DFT results

1. Cu4Zn2SiGeSe6Te2 [Pm]: PET-MAD-S 1.6 (machine-learned potential) energy of mixing from Cu2ZnSiSe3Te and Cu2ZnGeSe3Te in the Cm structure 0.829 meV/atom